Simulation summary

| Crystal | Symmetry | Case | Method | Theoretical widest gap near the Fermi level [eV] | Theoretical gap between filled and empty levels [eV] |
|---|---|---|---|---|---|
| monoclinic ordered Sn<sub>0.5</sub>Si<sub>0.5</sub>O<sub>2</sub> | Pc | neutral O-site vacancy (site 2 of 4), 24-atom supercell | PBE+D3 | 2.814 | 2.814 |